| Crystal | Symmetry | System | Theory | Remark | Result |
|---|---|---|---|---|---|
| BaHgSb2 | P4/nmm, No. 129 | - | MACE-MPA-0 (machine-learned potential) | doubtful: it relaxed to a cell whose proportions differ from the given one's by over 8% | atomic volume 33 Å^3/atom |
| Zr3S2Se2Te2 | P-3m1, No. 164 | P-3m1 order with 17% unlike pairs | PET-OMAD-S (machine-learned potential) | doubtful: it includes the strain energy of another functional's geometry | formation energy from the elements -1.3 eV per atom |
| VSn2O6 | P4_2/mnm, No. 136 | on the lattice of MoSn2O6 | DFT-r2SCAN | - | maximum atom-resolved spin moment 1.023 μB; median of the optical transition energies 5.778 eV |
| C8H4Cl2N2 | C2/c, No. 15 | at 8 GPa | r2SCAN+D3(BJ) | - | lowest q = 0 optical phonon frequency ν_opt (minus sign if imaginary) 70.81 cm^-1 |
| Ca2OsBiO6 | R-3 | - | DFT (LDA) | - | net spin moment 0.3 Bohr magnetons per atom |
| Pb3Mg2S5 | I4/mmm, No. 139 | on the lattice of Pb3Cd2S5 | DFT-r2SCAN | - | theoretical minimum direct band gap 1.072 eV |
| O1-NiO2 | P-3m1, No. 164 | started as P-3m1 | rev-vdW-DF2 | - | elastic stiffness constant C33 38.39 GPa; elastic stiffness constant C44 11.05 GPa; Hill-averaged Poisson ratio 0.243 |
| CrNi3As2 | Ibam, No. 72 | - | r2SCAN+rVV10 | - | theoretical E_gap 0.0 eV |